the fcc Rh(111) / Mo-terminated A15 Mo3Al(001) junction, listed from the bottom up, matched at 15:4 surface cells, strained by up to 2.1%, each crystal's close-packed rows turned from the last one's by 14° by r2SCAN (remark: an idealized interface; the two crystals' first layers interlock) -> interlayer spacing (between the lower Rh and the upper Mo3Al) 0.14 Å
the hcp Ru(0001) / W-terminated W5Si3-type W5Si3(110) junction, listed from the bottom up, matched at 16:3 surface cells, strained by up to 0.9%, each crystal's close-packed rows turned from the last one's by 9° by r2SCAN (remark: an idealized interface; the two crystals' first layers interlock; a lower structure may exist) -> interlayer spacing (between the lower Ru and the upper W5Si3) 0.16 Å